1. orthorhombic Cd<sub>2</sub>HgZnTe<sub>4</sub> [Pmm2], neutral Cd vacancy (VCd), 32-atom host supercell, chemical potentials taken from the elemental phases: MS1 (remark: doubtful: it includes the strain energy of another functional's geometry) formation energy 2.24 eV
2. trigonal Zr<sub>8</sub>Ga<sub>4</sub>CN<sub>3</sub> [P-3m1], neutral antisite Ga on the Zr sublattice (GaZr) (site 3 of 4), 48-atom simulation cell: PBEsol density of states within about 0.4 eV of the Fermi level 0.353 states/eV per atom
3. hexagonal rubidium hexafluorogermanate [P6<sub>3</sub>mc], neutral Rb self-interstitial (Rb<sub>i</sub>), 36-atom simulation cell: PBEsol (remark: doubtful) net spin moment of the cell 0.423 μB, largest spin moment on one atom 0.121 μB
4. cubic NiAl<sub>2</sub>O<sub>4</sub> (nickel(II) aluminate) [Fd-3m], Co incorporated on the Ni sublattice (CoNi), Co doping level: 25%: GAM spin polarisation near the Fermi level -100 %, net spin moment of the cell 9 μB, largest spin moment on one atom 2.608 μB
5. triclinic Hf<sub>4</sub>TaSe<sub>10</sub> [P-1], La incorporated on the Hf sublattice (LaHf) (site 1 of 2), sublattice concentration 1/8: optB86b-vdW (remark: doubtful: it includes the strain energy of another functional's geometry) substitution energy -0.05 eV
6. Ti4Rh4As3P [P-43m]: PBEsol birefringence (extraordinary less ordinary index) 0.000
7. tetragonal Sr<sub>3</sub>Co<sub>2</sub>O<sub>4</sub>Cl<sub>2</sub> [I4/mmm]: LDA density of states within about 0.4 eV of the Fermi level 0.593 states/eV per atom, spin polarisation near the Fermi level -76.36 %, largest spin moment on one atom 1.834 μB
8. monoclinic MgVSiO<sub>5</sub> [Cc]: HSE06 (remark: doubtful) computed widest gap near the Fermi level 2.950 eV
9. (001)-oriented triclinic Pt<sub>2</sub>Au<sub>2</sub>Cu<sub>3</sub> surface [P-1], slab thickness = 12.3 Å: r2SCAN+SOC work function 5.11 eV
10. SrCaAu2Zn2 [P-3m1]: BEEF-vdW (remark: doubtful: it includes the strain energy of another functional's geometry) formation energy -0.58 eV per atom
11. Zr2Al3, (110) film, about 9 Å thick ({210} on the underlying cubic axes), with Ga for the outermost Al: LDA work function 3.93 eV
12. (11-20)-oriented hexagonal YbPt<sub>2</sub>B surface [P6<sub>2</sub>22], slab thickness = 6.2 Å: HSE06 (remark: doubtful) density of states within about 0.2 eV of the Fermi level 0.285 states/eV per atom
13. NbW6Mo5 [Immm], (001) surface, 6.7 Å film: HSE06 density of states within about 0.2 eV of the Fermi level 0.718 states/eV per atom
14. KGaSb4 [Pnma], Al substituting for Ga, 1 in 8: HSE06 substitution energy -0.03 eV
15. rhombohedral NiCuAl<sub>3</sub> [R3m]: SevenNet-0 (machine-learned potential) volume 13.9 Å³ per atom
16. rhombohedral BaCu<sub>2</sub>Si [R-3m], Li incorporated on the Cu sublattice (LiCu), sublattice concentration 1/16: MACE-MPA-0 (machine-learned potential) substitution energy 0.08 eV
17. (111)-oriented cubic Mg<sub>2</sub>Rh<sub>6</sub>C surface [Fm-3m], slab thickness = 18.1 Å: r2SCAN+D3(BJ) surface energy 2.42 J/m²
18. Sr<sub>2</sub>PdIn<sub>2</sub>, (001) surface slab, slab thickness of about 11 Å, surface indexed in the ordered cell: TASK work function 2.73 eV
19. Ti2Si3 [Fmmm], V substituting for Ti (11-fold site), 1 in 12: SevenNet-l3i5 (machine-learned potential) substitution energy 0.97 eV
20. (100)-oriented orthorhombic perovskite zinc metagermanate surface, slab thickness = 10.1 Å: SevenNet-0 (machine-learned potential) surface energy 0.70 J/m²
21. (10-11)-oriented rhombohedral MoPd<sub>4</sub> surface [R-3m], slab thickness = 9.5 Å: vdW-DF3-opt1 (remark: doubtful: it includes the strain energy of another functional's geometry) surface energy 2.17 J/m²
22. rhombohedral Ni<sub>6</sub>AgS<sub>8</sub> [R-3], neutral S self-interstitial (S<sub>i</sub>), 30-atom simulation cell: r2SCAN largest shift of a host atom 1.438 Å
23. monoclinic CdZn<sub>3</sub>S<sub>4</sub> [Cm]: Stillinger-Weber (force field) volume 21.1 Å³ per atom
24. Cu2HfSe2Te [P-1], I substituting for Se (next to 3 Cu and 1 Hf), 1 in 8: PET-OMat-S (machine-learned potential) substitution energy 0.81 eV
25. (010)-oriented monoclinic TiNiCu<sub>2</sub> surface [P2<sub>1</sub>/m], slab thickness = 3.8 Å: PBEsol surface energy 1.98 J/m²
26. monoclinic In<sub>8</sub>P<sub>3</sub>As<sub>2</sub>Sb<sub>3</sub> [Cm], neutral In vacancy (VIn) (site 3 of 8), 48-atom simulation cell: HSE06 computed gap between filled and empty levels 0.000 eV, largest spin moment on one atom 0.130 μB
27. Cu2GeS3 [Imm2], Cl substituting for S (next to 3 Cu and 1 Ge), 1 in 15: HSE06 density of states within about 0.4 eV of the Fermi level 0.086 states/eV per atom
28. triclinic ScBiO<sub>3</sub> [P-1]: r2SCAN lattice constant a 3.974 Å, lattice constant b 5.892 Å, lattice constant c 6.564 Å
29. Pd4Ag3 [I4/mmm]: r2SCAN volume 15.8 Å³ per atom
30. CdAs2 [I4122], W substituting for Cd, 1 in 8: MS-PBEl (remark: doubtful: it includes the strain energy of another functional's geometry) substitution energy 3.83 eV
31. cubic TiPdCuIn [F-43m]: r2SCAN lattice constant a 6.310 Å
32. Ba2PdSe [R-3m], (11-20) surface, 6.8 Å film: PBEsol electron affinity 2.76 eV